compound	space group	functional	remark	result
monoclinic ScBi3Se4Te2	Cm, No. 8	r2SCAN+D3(BJ)	-	highest zone-centre vibration of the computed cell 231.9 cm⁻¹
monoclinic Ba2Bi2O2Te3	C2/m, No. 12	HSE12s	-	highest zone-centre vibration of the computed cell 534.7 cm⁻¹
tetragonal BeCuAuSiSe4	I-4, No. 82	HSE06	-	highest zone-centre vibration of the computed cell 508.5 cm⁻¹
monoclinic TiVMoRuN2	C2, No. 5	PET-MAD-S 1.6 (machine-learned potential)	-	highest zone-centre vibration of the computed cell 654.0 cm⁻¹; energy of mixing from Ti2MoRuN2 and V2MoRuN2 in the Imm2 structure -4.886 meV/atom
monoclinic GeSn2Si	Cm, No. 8	GFN1-xTB (tight binding)	-	highest zone-centre vibration of the computed cell 389.7 cm⁻¹; energy of mixing from GeSi3 and GeSn3 in the Cmme structure 35.35 meV/atom
orthorhombic CeCoSi3	Fmm2, No. 42	SevenNet-l3i5 (machine-learned potential)	-	highest zone-centre vibration of the computed cell 442.3 cm⁻¹
monoclinic Sr2MgB2S6	C2/m, No. 12	PET-MAD-S 1.6 (machine-learned potential)	-	highest zone-centre vibration of the computed cell 869.8 cm⁻¹
baddeleyite-type LuOF	-	PBEsol	-	highest zone-centre vibration of the computed cell 624.9 cm⁻¹
orthorhombic Ga3AlAsP3	Pmm2, No. 25	PBEsol	-	highest zone-centre vibration of the computed cell 418.5 cm⁻¹
orthorhombic BaZn2O3	Immm, No. 71	r2SCAN	-	highest zone-centre vibration of the computed cell 566.4 cm⁻¹
3R-YCuO2	-	MACE-MPA-0 (machine-learned potential)	-	highest zone-centre vibration of the computed cell 626.1 cm⁻¹
rhombohedral SnGe3O8	R-3, No. 148	HSE06	-	highest zone-centre vibration of the computed cell 761.9 cm⁻¹
tetragonal SiS2	P4_2/nmc, No. 137	MACE-MPA-0+D3(BJ) (machine-learned potential)	-	highest zone-centre vibration of the computed cell 585.2 cm⁻¹
monoclinic GeO2	C2/c, No. 15	r2SCAN	-	highest zone-centre vibration of the computed cell 966.6 cm⁻¹
orthorhombic SrAlGaS4	I222, No. 23	HSE06	-	highest zone-centre vibration of the computed cell 478.7 cm⁻¹; energy of mixing from SrAl2S4 and SrGa2S4 in the I422 structure 0.807 meV/atom
tetragonal AgInGa4S4Se4	P-42m, No. 111	HSE06	-	highest zone-centre vibration of the computed cell 355.8 cm⁻¹; energy of mixing from AgIn5S4Se4 and AgGa5S4Se4 in the P-42m structure 9.789 meV/atom
Ge2SeS	Pmc21	rVV10	-	highest zone-centre vibration of the computed cell 282.1 cm⁻¹; energy of mixing from GeSe and GeS in the Pnma structure 6.856 meV/atom
marcasite-type RuSb2	-	HSE06	-	highest zone-centre vibration of the computed cell 258.6 cm⁻¹
tetragonal Hf3TiRh2	P4mm, No. 99	PET-MAD-S 1.6 (machine-learned potential)	-	highest zone-centre vibration of the computed cell 255.3 cm⁻¹
monoclinic Ge4Se3S	Pm, No. 6	rVV10	-	highest zone-centre vibration of the computed cell 269.2 cm⁻¹; energy of mixing from GeSe and GeS in the Pnma structure 4.715 meV/atom
rhombohedral SrBiO3	R3, No. 146	PBEsol	-	highest zone-centre vibration of the computed cell 563.0 cm⁻¹
monoclinic Li3Cr2MoO6	C2/m, No. 12	r2SCAN	doubtful	highest zone-centre vibration of the computed cell 592.3 cm⁻¹; largest spin moment on one atom 2.458 μB
cubic Cs4AuCl3	Pm-3m, No. 221	PBEsol	-	highest zone-centre vibration of the computed cell 102.5 cm⁻¹; Poisson's ratio (Hill average) 0.298; longitudinal speed of sound in a polycrystal 2.304 km/s; transverse speed of sound in a polycrystal 1.236 km/s; elastic Debye temperature 118.3 K
tetragonal In2BiSb	P-4m2, No. 115	PBEsol	-	highest zone-centre vibration of the computed cell 164.9 cm⁻¹; energy of mixing from InSb and InBi in the F-43m structure 4.797 meV/atom